| formula | case | theory | remark | ¹⁷O quadrupole coupling constant (C_Q) [MHz] | η (EFG) |
|---|---|---|---|---|---|
| amorphous InGaZnO4 of low density (5.53 g/cm³) | O atom (neighbours Zn at 1.94 Å (which has 3 O), In at 2.07 Å (6 O), In at 2.10 Å (5 O); 2.61 Å from the defect) at interstitial H (charge -1; as H on metal; nearest metals Zn at 1.8 Å, In at 1.9 Å, Zn at 2.5 Å, Ga at 2.8 Å and In at 3.1 Å) | DFT-r2SCAN | such values missed their lab check; a learned potential made the glass; usually not the lowest form at this charge | 4.54 | 0.21 |